{"formula": "hexagonal Hf6GaP2", "sg": "P-62m", "xc": "r²SCAN", "D(E) averaged from about 0.2 eV below to about 0.2 eV above E_F [states/eV per atom]": 0.246}
{"formula": "Co3PtNi2", "case": "(100) slab, about 11 Å thick (on the ordered crystal's own axes)", "xc": "HSE06", "D(E) averaged from about 0.2 eV below to about 0.2 eV above E_F [states/eV per atom]": 0.317, "near-E_F spin polarization [%]": -21.54, "highest spin magnetic moment among all atomic sites [μ_B]": 2.202}